DFT results

formula  symmetry  method  result
C10H7BrN2O2  P-1  r2SCAN+rVV10  energy above hull 346 meV/atom; cohesive energy 5.11 eV/atom; density 1.90 g/cm³
CrB-type ScSi  -  r²SCAN  mean Bader basin volume (Sc) 11.7 Å³; mean Bader basin volume (Si) 24.4 Å³
Bi2MnF8  C2/m  r2SCAN+U  bulk modulus 103 GPa
HP2-SiS2  -  r²SCAN  elastic constant (C44) 24.4 GPa; elastic constant (C55) 19.7 GPa; elastic constant (C66) 24.3 GPa; elastic constant (C15) -3.9 GPa; elastic constant (C25) -1.5 GPa; elastic constant (C35) -6.4 GPa